Computed values

PtAl2 [Fm-3m], P trapped at a vacancy of Pt, P next to 8 Al / DFT-r2SCAN / energy quantum of the softest of the three localised phosphorus vibrations with the host held fixed: 28 meV / second-lowest of the three local vibrational mode energies of P (host atoms fixed): 28 meV / highest P vibrational frequency ħω in the rigid-lattice approximation: 28 meV